First-principles data

At the PBEsol level, a sheet of S3 Se4 Sn2 Te1 Ti2 (remark: doubtful: it includes the strain energy of another functional's geometry) shows a mixing energy relative to isostructural TiSnS2Se2 and TiSnTe2Se2 sheets of 0.061 meV atom⁻¹.